Computed values

With r2SCAN meta-GGA, we obtain for the (001) surface of YSc3O6 in No. 11 (top layer O, then ScO) a tensile surface stress averaged over directions of -0.8 N/m.
Calculations on Y on Li's site in KLiYF5 in P21/c (in the growth that favours it most) with r²SCAN with HSE06 band edges yield a formation energy with Fermi level in mid gap of -2.55 eV.
With r²SCAN with HSE06 band edges, we obtain for N_S in Cu2CdSiTe2S2 in No. 42 (at the allowed chemical potentials that minimize its formation energy) a formation energy with Fermi level in mid gap of 2.73 eV.
With r2SCAN meta-GGA, we obtain for neutral V_Hf in Cu2HfIn in No. 225 (Hf-rich conditions) a unrelaxed formation energy of 1.36 eV and a change of net moment of 0.0 μB.
With r²SCAN+rVV10, we obtain for a random alloy of CdGeAs0.5P1.5 in I-42d a mixing energy of 3.3 meV/atom, an interaction parameter of 0.035 eV per shared site, a density of 4.89 g/cm³ and a volume above Vegard's law of -0.1 %.
Calculations on Ge_Ga in BaGa2Ge2O8 in No. 14 (site multiplicity 4, Wyckoff letter e, coordinates 0.07 0.69 0.06) with r²SCAN with HSE06 band edges yield a unpaired electrons (charge +1) of 0.00, a unpaired electrons (charge 0) of 1 and a unpaired electrons (charge -1) of 0.00.